DFT results

[DFT (LDA)] rhombohedral SrCoNi2 [R-3m, no. 166]: lowest ω_opt(Γ) (< 0 if imaginary) = 75.75 cm-1
[HISS] monoclinic In4AlP2As3(010) surface [Cm, no. 8], 6.3 Å thick: calculated minimum vertical band gap = 1.544 eV
[r2SCAN+rVV10] tetragonal TiIr2Cu [P4/mmm, no. 123]: DOS near EF (about ±0.4 eV) = 0.705 states/eV per atom
[DFT (PBEsol)] tetragonal Co4NiIn5 [P4/mmm, no. 123]: atomic volume = 14.6 Å³ per atom
[DFT (PBEsol)] In3SbTe2 [P-3m1], (10-10) surface, 11.2 Å film: work function φ = 4.41 eV
[DFT (r2SCAN)] MgZrO3 [R-3], (10-11) surface, 8.8 Å film: E_surf = 1.56 J m-2
[DFT (PBEsol)] tetragonal YNiP2 [I-4m2, no. 119], As replacing P (As_{P}), on 1 of 18 sublattice sites: substitution energy E_sub = 0.49 eV
[MS0] TaMo5 [P-3m1]: DOS near EF (about ±0.2 eV) = 0.514 states/eV per atom
[BLYP] tetragonal CeRu2P2 [I4/mmm, no. 139] (remark: doubtful: it includes the strain energy of another functional's geometry): formation energy = -0.83 eV atom⁻¹
[hybrid DFT (HSE06)] trigonal Mg3Zn8Sn [P3m1, no. 156], neutral Mg on the Zn site (Mg_{Zn}) (site 2 of 4), 36-atom supercell, elemental reference states (remark: doubtful: it includes the strain energy of another functional's geometry): energy of formation = 0.22 eV
[DFT (PBEsol)] orthorhombic Ga2AlP3 [F222, no. 22]: atomic volume = 16.0 Å³ per atom
[vdW-DF2] YGe2TaO8 [I-4], neutral Ta-on-Ge antisite (site 1 of 2), 24-atom cell: net spin magnetic moment per cell = 1.001 Bohr magnetons, largest local spin magnetic moment μ_spin = 0.317 Bohr magnetons